Simulation summary

We ran PET-MAD-S 1.6 (machine-learned potential) on ordered Sc<sub>0.75</sub>Ga<sub>0.25</sub>N [I4/mmm, No. 139] and found that its modulus of rigidity (Hill average) is 146.0 GPa, its E<sub>Hill</sub> is 352.5 GPa, its single-crystal elastic constant C11 is 366.0 GPa, its single-crystal elastic constant C12 is 96.73 GPa, its single-crystal elastic constant C13 is 126.1 GPa and its single-crystal elastic constant C33 is 375.8 GPa.